Simulation summary

According to r2SCAN-D4/SMD//B3LYP-D4, the aqueous cleavage of the Mo-O bond of MoO2(OH)-OMoO2OH (a cluster model of MoO3) by HBr (3 further explicit waters, etchant at 1 mol/L, its parts already together, a path on which the metal first binds the new group) (remark: this method missed its lab check; the change with temperature is unreliable; the vibrations don't confirm a saddle; the metal has fewer neighbors than in many solids, so may react far more easily than its film; the metal may hold too few waters; ωB97M-V's barriers on metals are below measured ones; forms with a further bridge, which can be much lower, were left out) has a log10 of the Eyring rate per bond in s⁻¹ (80 °C, 1 mol/L of preassociated etchant) of 6.3.

At the ωB97X-D3(BJ) level, gaseous NF3 (name: nitrogen trifluoride) shows a zero-point energy of 0.294 eV.